Calculated properties

crystal & space group & system & theory & result \\
\hline
Mg4Zn3(0001) & P63/m, No. 176 & 9.2 Å film & r2SCAN+D3(BJ)-ATM & density of states within about 0.2 eV of the Fermi level 0.322 states/eV per atom \\
TiMn2Pt & P4/mmm, No. 123 & Zr substituting for Ti (ZrTi), 1 in 8 & MACE-MPA-0 (machine-learned potential) & substitution energy 0.26 eV \\